Task: estimate the DFT-r2SCAN result for Ga<sub>2</sub>CaSr<sub>2</sub> (space group No. 166).
Answer: ratio of absorption cross-section to particle volume for a small sphere suspended in water at wavelengths of 400 to 700 nm 21 μm²/μm³ and ratio of absorption cross-section to particle volume for a small sphere suspended in water at wavelengths of 700 to 1350 nm 5.1 μm²/μm³

Q: What does DFT-r2SCAN give for Sn<sub>3</sub>AlAu<sub>4</sub>Ba<sub>2</sub> (space group No. 115)?
A: The ratio of absorption cross-section to particle volume for a small sphere suspended in water at wavelengths of 400 to 700 nm is 21 μm²/μm³ and the ratio of absorption cross-section to particle volume for a small sphere suspended in water at wavelengths of 700 to 1350 nm is 6.8 μm²/μm³.

Task: estimate the DFT-r2SCAN result for GaZn<sub>5</sub>Sc<sub>2</sub> (space group No. 63).
Answer: ratio of absorption cross-section to particle volume for a small sphere suspended in water at wavelengths of 400 to 700 nm 19 μm²/μm³ and ratio of absorption cross-section to particle volume for a small sphere suspended in water at wavelengths of 700 to 1350 nm 4.9 μm²/μm³

Task: estimate the DFT-r2SCAN result for Ga<sub>2</sub>Ru<sub>3</sub>W (space group No. 123).
Answer: ratio of absorption cross-section to particle volume for a small sphere suspended in water at wavelengths of 400 to 700 nm 9.3 μm²/μm³ and ratio of absorption cross-section to particle volume for a small sphere suspended in water at wavelengths of 700 to 1350 nm 5.2 μm²/μm³

Task: estimate the r2SCAN+rVV10 result for MnGeAsO (space group No. 129).
Answer: ratio of absorption cross-section to particle volume for a small sphere suspended in water at wavelengths of 400 to 700 nm 12 μm²/μm³ and ratio of absorption cross-section to particle volume for a small sphere suspended in water at wavelengths of 700 to 1350 nm 9.8 μm²/μm³

Task: estimate the DFT-r2SCAN result for Ir<sub>4</sub>Cu<sub>3</sub>CaO<sub>12</sub> (space group No. 204).
Answer: ratio of absorption cross-section to particle volume for a small sphere suspended in water at wavelengths of 400 to 700 nm 12 μm²/μm³ and ratio of absorption cross-section to particle volume for a small sphere suspended in water at wavelengths of 700 to 1350 nm 13 μm²/μm³

Task: estimate the DFT-r2SCAN result for W<sub>4</sub>Ta<sub>3</sub> (space group No. 139).
Answer: ratio of absorption cross-section to particle volume for a small sphere suspended in water at wavelengths of 400 to 700 nm 12 μm²/μm³ and ratio of absorption cross-section to particle volume for a small sphere suspended in water at wavelengths of 700 to 1350 nm 4.6 μm²/μm³

Q: What does DFT-r2SCAN give for SnIn<sub>2</sub>Pt<sub>3</sub>Y<sub>3</sub> (space group No. 38)?
A: The ratio of absorption cross-section to particle volume for a small sphere suspended in water at wavelengths of 400 to 700 nm is 14 μm²/μm³ and the ratio of absorption cross-section to particle volume for a small sphere suspended in water at wavelengths of 700 to 1350 nm is 6.0 μm²/μm³.

Task: estimate the DFT-r2SCAN result for tetragonal tantalum (space group No. 113).
Answer: ratio of absorption cross-section to particle volume for a small sphere suspended in water at wavelengths of 400 to 700 nm 12 μm²/μm³ and ratio of absorption cross-section to particle volume for a small sphere suspended in water at wavelengths of 700 to 1350 nm 3.6 μm²/μm³

Task: estimate the DFT-r2SCAN result for TaSc<sub>2</sub>C<sub>3</sub> (space group No. 12).
Answer: ratio of absorption cross-section to particle volume for a small sphere suspended in water at wavelengths of 400 to 700 nm 21 μm²/μm³ and ratio of absorption cross-section to particle volume for a small sphere suspended in water at wavelengths of 700 to 1350 nm 8.7 μm²/μm³

Q: What does DFT-r2SCAN give for ZnRh<sub>3</sub>Ti<sub>2</sub> (space group No. 123)?
A: The ratio of absorption cross-section to particle volume for a small sphere suspended in water at wavelengths of 400 to 700 nm is 8.3 μm²/μm³ and the ratio of absorption cross-section to particle volume for a small sphere suspended in water at wavelengths of 700 to 1350 nm is 5.3 μm²/μm³.

Task: estimate the DFT-r2SCAN result for PtScCa (space group No. 62).
Answer: ratio of absorption cross-section to particle volume for a small sphere suspended in water at wavelengths of 400 to 700 nm 26 μm²/μm³ and ratio of absorption cross-section to particle volume for a small sphere suspended in water at wavelengths of 700 to 1350 nm 6.5 μm²/μm³

Task: estimate the DFT-r2SCAN result for Sn<sub>2</sub>Ti<sub>6</sub>C (space group No. 164).
Answer: ratio of absorption cross-section to particle volume for a small sphere suspended in water at wavelengths of 400 to 700 nm 15 μm²/μm³ and ratio of absorption cross-section to particle volume for a small sphere suspended in water at wavelengths of 700 to 1350 nm 5.8 μm²/μm³

Q: What does DFT-r2SCAN give for In<sub>6</sub>Pt<sub>4</sub>La (space group No. 121)?
A: The ratio of absorption cross-section to particle volume for a small sphere suspended in water at wavelengths of 400 to 700 nm is 11 μm²/μm³ and the ratio of absorption cross-section to particle volume for a small sphere suspended in water at wavelengths of 700 to 1350 nm is 3.2 μm²/μm³.

Q: What does DFT-r2SCAN give for Zn<sub>2</sub>RuY<sub>3</sub> (space group No. 123)?
A: The ratio of absorption cross-section to particle volume for a small sphere suspended in water at wavelengths of 400 to 700 nm is 18 μm²/μm³ and the ratio of absorption cross-section to particle volume for a small sphere suspended in water at wavelengths of 700 to 1350 nm is 8.0 μm²/μm³.

Q: What does DFT-r2SCAN give for ZnBa<sub>2</sub>Ge<sub>3</sub> (space group No. 69)?
A: The ratio of absorption cross-section to particle volume for a small sphere suspended in water at wavelengths of 400 to 700 nm is 14 μm²/μm³ and the ratio of absorption cross-section to particle volume for a small sphere suspended in water at wavelengths of 700 to 1350 nm is 8.1 μm²/μm³.